Within r²SCAN+rVV10, Tl4SnSe3 [I4/mcm] is found to have a mass per unit volume of 8.77 g/cm3, an E_coh of 3.03 eV atom⁻¹ and a Fermi-level density of states of 0.00 per eV per atom. Experiment gives Tl4SnSe3 (P4/ncc) a density of 8.43 g/cm³ (calculated from X-ray cell). Within r²SCAN, Ba4NI2Cl3 [C2] is found to have a mass per unit volume of 4.03 g/cm3, a formation energy ΔEcp relative to the most competing phases of 43 meV/atom and an E_coh of 4.08 eV atom⁻¹. Within r²SCAN, GdCu2MnO6 [C2/m] is found to have a mass per unit volume of 6.06 g/cm3, a formation energy ΔEcp relative to the most competing phases of 133 meV/atom, an E_coh of 4.98 eV atom⁻¹ and a Fermi-level density of states of 0.56 per eV per atom. Rb2PtAs2 [Pnma] was studied in r²SCAN, where its mass per unit volume equals 4.95 g/cm3, its formation energy ΔEcp relative to the most competing phases equals 11 meV/atom and its E_coh equals 3.19 eV atom⁻¹. Within r²SCAN+U, Mn3F8 [C2/m] is found to have a mass per unit volume of 3.56 g/cm3 and a formation energy ΔEcp relative to the most competing phases of 17 meV/atom. Within r²SCAN, lithium metagermanate (Li2GeO3) [C2/m] is found to have a mass per unit volume of 4.45 g/cm3 and an E_coh of 4.73 eV atom⁻¹. Experimentally, Li2GeO3 (Cmc21) has a density of 3.5 g/cm³ (single crystal, 293 K, ultrasonic velocity). CsMgPdF5 [Imma] was studied in r²SCAN, where its mass per unit volume equals 4.62 g/cm3, its formation energy ΔEcp relative to the most competing phases equals 7 meV/atom and its E_coh equals 4.13 eV atom⁻¹. Within GGA-PBE, MgSO4·H2O [C2/c] is found to have a mass per unit volume of 2.46 g/cm3, a formation energy ΔEcp relative to the most competing phases of -26 meV/atom and an E_coh of 4.40 eV atom⁻¹. Experimentally, MgSO4·H2O (C2/c) has a density of 2.58 g/cm³ (kieserite, monoclinic). sodium permanganate (NaMnO4) [Imma] was studied in r²SCAN, where its mass per unit volume equals 2.75 g/cm3 and its E_coh equals 4.08 eV atom⁻¹. Cs2Ag2ZrTe4 [C222] was studied in r²SCAN+rVV10, where its mass per unit volume equals 5.52 g/cm3, its formation energy ΔEcp relative to the most competing phases equals -42 meV/atom and its E_coh equals 3.59 eV atom⁻¹. Within r²SCAN, Li3La3Sb4 [I-43d] is found to have a mass per unit volume of 6.02 g/cm3, a formation energy ΔEcp relative to the most competing phases of 190 meV/atom and an E_coh of 3.72 eV atom⁻¹. B2 HfIr was studied in GGA-PBE, where its mass per unit volume equals 17.34 g/cm3, its formation energy ΔEcp relative to the most competing phases equals 96 meV/atom, its E_coh equals 7.72 eV atom⁻¹ and its Fermi-level density of states equals 0.89 per eV per atom. Within optB86b-vdW, Tl2AgCuS2 [P2/m] is found to have a mass per unit volume of 7.41 g/cm3. CsTbS2 [R-3m] was studied in GGA-PBE, where its mass per unit volume equals 4.97 g/cm3 and its formation energy ΔEcp relative to the most competing phases equals -150 meV/atom. strontium nitride fluoride (Sr2NF) [Fd-3m] was studied in r²SCAN, where its mass per unit volume equals 4.59 g/cm3, its formation energy ΔEcp relative to the most competing phases equals -54 meV/atom and its E_coh equals 4.38 eV atom⁻¹. Within r²SCAN, ordered Mg0.5Zn0.5RuGaGe [Pmn2_1] is found to have a mass per unit volume of 6.84 g/cm3, an E_coh of 3.92 eV atom⁻¹ and a Fermi-level density of states of 0.162 per eV per atom. Cu2OCl2 [Fddd] was studied in r²SCAN, where its mass per unit volume equals 4.03 g/cm3, its formation energy ΔEcp relative to the most competing phases equals -1 meV/atom and its E_coh equals 3.40 eV atom⁻¹. Measurements on Cu2OCl2 (Fddd) find a density of 4080 kg/m³. Ti3Ni [Pm-3n] was studied in GGA-PBE, where its mass per unit volume equals 5.56 g/cm3, its formation energy ΔEcp relative to the most competing phases equals 29 meV/atom, its E_coh equals 5.35 eV atom⁻¹ and its Fermi-level density of states equals 1.50 per eV per atom. silica (SiO2) [I2_13] was studied in r²SCAN, where its mass per unit volume equals 1.79 g/cm3, its formation energy ΔEcp relative to the most competing phases equals 161 meV/atom and its E_coh equals 6.31 eV atom⁻¹. Measurements on SiO2 (amorphous, fused quartz fiber) find a density of 2.2 g/cm³. Measurements on SiO2 (phase not stated) find a cohesive energy of 6.43 eV per atom (heats of formation). Within r²SCAN, Sr2MgReO6 [I4/m] is found to have a mass per unit volume of 6.53 g/cm3, a formation energy ΔEcp relative to the most competing phases of -38 meV/atom, an E_coh of 5.71 eV atom⁻¹ and a Fermi-level density of states of 0.36 per eV per atom. Within r²SCAN, ScIr2Si2 [Pbcm] is found to have a mass per unit volume of 10.81 g/cm3, a formation energy ΔEcp relative to the most competing phases of 78 meV/atom, an E_coh of 6.50 eV atom⁻¹ and a Fermi-level density of states of 0.30 per eV per atom. CaUSn6 [Fm-3m] was studied in GGA-PBE, where its mass per unit volume equals 7.96 g/cm3, its formation energy ΔEcp relative to the most competing phases equals 2 meV/atom, its E_coh equals 3.67 eV atom⁻¹ and its Fermi-level density of states equals 0.92 per eV per atom. IrF7 [Aea2] was studied in r²SCAN, where its mass per unit volume equals 4.57 g/cm3, its formation energy ΔEcp relative to the most competing phases equals 76 meV/atom and its E_coh equals 3.02 eV atom⁻¹. Within GGA-PBE, LiEuAs [Pnma] is found to have a mass per unit volume of 5.92 g/cm3, a formation energy ΔEcp relative to the most competing phases of -65 meV/atom, an E_coh of 3.22 eV atom⁻¹ and a Fermi-level density of states of 0.30 per eV per atom. Within r²SCAN, Ca3La3Sb4 [P4/nmm] is found to have a mass per unit volume of 5.11 g/cm3, an E_coh of 4.07 eV atom⁻¹ and a Fermi-level density of states of 0.249 per eV per atom. Within r²SCAN+rVV10, MnH(NH2) [Pma2] is found to have a mass per unit volume of 2.62 g/cm3, a formation energy ΔEcp relative to the most competing phases of 99 meV/atom and an E_coh of 3.28 eV atom⁻¹. TlCuO [I4/mmm] was studied in r²SCAN, where its mass per unit volume equals 8.34 g/cm3 and its E_coh equals 3.50 eV atom⁻¹. Within rev-vdW-DF2, YHF2 [P63/mmc] is found to have a mass per unit volume of 4.14 g/cm3. KI [Fm-3m] was studied in r²SCAN+rVV10, where its mass per unit volume equals 3.21 g/cm3, its formation energy ΔEcp relative to the most competing phases equals -277 meV/atom and its E_coh equals 2.88 eV atom⁻¹. As measured, it has a density of 3.12 g/cm³ (293 to 298 K) and a cohesive energy of 125.1 kcal/mol, or 2.712 eV per atom. RbMnCrSe2 [P3m1] was studied in r²SCAN, where its mass per unit volume equals 4.50 g/cm3, its formation energy ΔEcp relative to the most competing phases equals 106 meV/atom and its E_coh equals 3.42 eV atom⁻¹. Within r²SCAN+rVV10, Na2SeI6 [R-3] is found to have a mass per unit volume of 4.52 g/cm3, a formation energy ΔEcp relative to the most competing phases of 40 meV/atom and an E_coh of 2.14 eV atom⁻¹. Within r²SCAN, KSH [P21/m] is found to have a mass per unit volume of 1.73 g/cm3, a formation energy ΔEcp relative to the most competing phases of -170 meV/atom and an E_coh of 2.96 eV atom⁻¹. In the lab, KSH (hexagonal, R-3m) shows a density of 1.69 g/cm³ (298 K).